DFT results

Formula	Space group	Theory	Remark	Alloy formation enthalpy from the P63mc parent compounds BP and BAs [meV/atom]
B2AsP	Cm	DFT-LDA	-	14.30
B4AsP3	P63mc	DFT-LDA	doubtful: it includes the strain energy of another functional's geometry	7.281